Calculated properties

Rb<sub>2</sub>Mg<sub>17</sub>Te<sub>18</sub> [P-4m2, tetragonal] by r²SCAN+rVV10 => ρ 3.82 g/cm³, decomposition energy (negative if stable) 27 meV per atom, energy of cohesion 3.14 eV/atom
ZrSn<sub>3</sub>O<sub>8</sub> [P2<sub>1</sub>2<sub>1</sub>2, orthorhombic] by r²SCAN => ρ 6.60 g/cm³, energy of cohesion 5.48 eV/atom
K2Y2Se3 [R-3m] by r²SCAN+rVV10 => ρ 3.68 g/cm³, decomposition energy (negative if stable) 28 meV per atom, energy of cohesion 4.40 eV/atom, density of states at the Fermi energy 0.32 per eV per atom
HP1-SiS2 [P21/c] by r²SCAN => ρ 2.09 g/cm³, decomposition energy (negative if stable) 5 meV per atom, energy of cohesion 4.28 eV/atom [experimental value: SiS2 (Ibam): cohesive energy 4.21 eV per atom (heats of formation); SiS2 (orthorhombic, Ibam): density 2.02 g/cm³]